{"compound": "the reaction HfI* → Hf* + I* on Hf/N-terminated HfN(100)", "method": "harmonic transition-state theory on optB88-vdW//rev-vdW-DF2", "remark": "the same calculation in rev-vdW-DF2 missed its lab check on barriers", "decadic logarithm of the forward rate coefficient in s⁻¹ at 200 °C": 7.8, "decadic logarithm of the forward rate coefficient in s⁻¹ at 300 °C": 8.6, "decadic logarithm of the forward rate coefficient in s⁻¹ at 400 °C": 9.1, "log10 of the backward rate constant in site⁻¹ s⁻¹ at 300 °C and unit coverages": 12.4}
{"compound": "reaction Al(N(CH3)2)2(iPr-amd)* → Al(N(CH3)2)(iPr-amd)* + N(CH3)2* on Al/Cu-terminated θ-CuAl2(101)", "system": "iPr-amd: N,N'-diisopropylacetamidinate", "method": "harmonic transition-state theory on RPBE//rev-vdW-DF2", "remark": "the reactant is unbound in this method, so this means little", "decadic logarithm of the forward rate coefficient in s⁻¹ at 200 °C": 10.0, "decadic logarithm of the forward rate coefficient in s⁻¹ at 300 °C": 10.5, "decadic logarithm of the forward rate coefficient in s⁻¹ at 400 °C": 10.9}
{"compound": "the reaction Al(CH3)2(Cp)* → Al(CH3)(Cp)* + CH3* on Al/Rh-terminated RhAl(110)", "method": "harmonic transition-state theory on rev-vdW-DF2", "remark": "this method missed its lab check on barriers; an adsorbate's ring lies on the surface, and has nearly left its metal", "decadic logarithm of the forward rate coefficient in s⁻¹ at 200 °C": 11.6, "decadic logarithm of the forward rate coefficient in s⁻¹ at 300 °C": 11.8, "decadic logarithm of the forward rate coefficient in s⁻¹ at 400 °C": 12.0, "log10 of the backward rate constant in site⁻¹ s⁻¹ at 300 °C and unit coverages": 9.5}
{"compound": "the reaction RuCp2* → Ru(cyclo[CCHCHCHCH])(Cp)* + H* on Al-terminated RuAl(100) precovered with 2.5 (Cp) per nm²", "system": "1.61 nm² cell", "method": "harmonic transition-state theory on r2SCAN+rVV10//rev-vdW-DF2", "remark": "the same calculation in rev-vdW-DF2 missed its lab check on clean surfaces' barriers; the saddle has no imaginary mode on a rigid slab; the barrier may be too low, as DFT didn't follow the whole path; DFT didn't follow the whole path; may be too fast, as any rise to the separated fragments isn't counted", "decadic logarithm of the forward rate coefficient in s⁻¹ at 200 °C": -5.7, "decadic logarithm of the forward rate coefficient in s⁻¹ at 300 °C": -2.8, "decadic logarithm of the forward rate coefficient in s⁻¹ at 400 °C": -0.7, "base-10 logarithm of the reaction probability per incident gas molecule at 300 °C, if not blocked by the layer": -13.2}